First-principles data

Crystal; Space group; Theory; Result
La₂BrF₇; Cm; r2SCAN+rVV10; "mass per unit volume 5.31 g/cm^3; energy of cohesion 5.26 eV/atom"
L12 Pd₃Y; Pm3̄m; GGA-PBE; "mass per unit volume 9.63 g/cm^3; formation energy with respect to competing phases -163 meV/atom; energy of cohesion 4.69 eV/atom; DOS(E_F) 0.44 per eV per atom"